Calculated properties

free-standing (010) slab of polar orthorhombic (Pca21) Hf0.5Zr0.5O2 with 5 cation layers, [001] polar axis, Hf and Zr on alternating atomic planes, pristine surfaces by r2SCAN+rVV10 (remark: not checked against measurements) -> surface stress σs parallel to the 5.06 Å side of the cell (+ tensile, − compressive) 1.08 N/m, surface stress perpendicular to the 5.06 Å cell edge (tensile positive) 1.93 N/m, absolute shear surface stress along the 5.06 Å lattice vector 2.58 N/m